When a MgCd<sub>2</sub>O<sub>3</sub>(1 0 0) slab [Cmc2<sub>1</sub>] (d<sub>slab</sub> = 5.3 Å) is calculated with sX-LDA, the theoretical energy gap is 2.3 eV.
We ran HSE06 on a (10-10)-oriented slab of VNi<sub>3</sub> (≈8 Å thick, Ni → Cu substitution at the outermost Ni sites) and found that its theoretical energy gap is 0.0 eV.
We ran HSEsol on LaCuAlSi2 [I-4m2] and found that its theoretical energy gap is 0.0 eV.
When MgCd<sub>3</sub>HgSeTe<sub>4</sub> [P1] is calculated with r2SCANh, the theoretical energy gap is 1.6 eV.
When a V<sub>5</sub>Al<sub>3</sub>(1 0 0) slab [I-4m2] (d<sub>slab</sub> = 3.7 Å) is calculated with HSE06, the theoretical energy gap is 0.0 eV.
We ran HSE06 on Rb<sub>2</sub>Na<sub>2</sub>Mg<sub>3</sub>CdBi<sub>4</sub> [Fmm2] and found that its theoretical energy gap is 0.5 eV.
We ran HSE12 on RbLiSnF<sub>6</sub> [P312] and found that its theoretical energy gap is 8.7 eV.
When HgCd2SSe2 [P1] is calculated with HSE06, the theoretical energy gap is 1.0 eV.
We ran HSE06 on a CoTiRhSe<sub>4</sub>(0 1 0) slab [Cm] (d<sub>slab</sub> = 3.5 Å) and found that its theoretical energy gap is 1.1 eV.
We ran SG4 on Sc<sub>3</sub>NiZn<sub>2</sub> [P4/mmm] and found that its theoretical energy gap is 0.0 eV.
When Pb<sub>4</sub>ZnCdSn<sub>2</sub>Te<sub>8</sub> [I4/mmm] is calculated with LDA, the theoretical energy gap is 0.0 eV.
When a sheet of VSnPt2Se8 [C2/m] (1 layer) is calculated with BEEF-vdW, the theoretical energy gap is 0.0 eV.
We ran rVV10 on As [P2<sub>1</sub>/c] and found that its theoretical energy gap is 0.0 eV. In the lab, As (amorphous) shows a band gap of 1.18 eV (300 K).
We ran r2SCAN on Mo<sub>2</sub>CoNiSi<sub>2</sub> [R3m] and found that its theoretical energy gap is 0.0 eV.
When a Mg<sub>4</sub>Au<sub>3</sub>Cu(11-20) slab [R-3m] (d<sub>slab</sub> = 11.4 Å) is calculated with HSE06, the theoretical energy gap is 0.0 eV.
We ran GLLB-SC on SrPb<sub>4</sub>Se<sub>5</sub> [Immm] and found that its theoretical energy gap is 1.8 eV.